Simulation summary

| Crystal | Symmetry | Theory | Remark | Formation energy [eV/atom] |
|---|---|---|---|---|
| ordered GaAl₀.₅In₀.₅O₃ | R3 | PBE+D3 | - | -2.1 |
| ordered TiNiSi₀.₅Ge₀.₅ | Pmn2₁ | RPBE | doubtful: it includes the strain energy of another functional's geometry | -0.7 |